DFT results

IrY2Si3 (Fmmm, no. 69); r2SCAN; states at Fermi level with spin-orbit coupling 0.28 per eV per atom; cohesive energy with spin-orbit coupling 5.75 eV/atom
Au5AgPd4 (P4/mmm, no. 123); r2SCAN; states at Fermi level with spin-orbit coupling 0.34 per eV per atom